First-principles data

1. GaAl3 in Cmmm, Hg substituting for Al (next to 8 Al and 4 Ga), 1 in 24: optB88-vdW (remark: doubtful: it includes the strain energy of another functional's geometry) substitution energy 0.0 eV
2. tetragonal LiO$_2$V in P4/mmm, palladium replacing lithium, 1 in 8: PBEsol (remark: doubtful) substitution energy 6.7 eV
3. Zn2Al5 in C2/m, Ni substituting for Zn, 1 in 10: LDA (remark: doubtful: it includes the strain energy of another functional's geometry) substitution energy -0.9 eV
4. orthorhombic ordered Hf$_{0.5}$Ti$_{0.5}$Si in Pmn2$_1$, arsenic replacing silicon (next to 3 Hf, 2 Si and 4 Ti), 1 in 16: PBEsol substitution energy 0.4 eV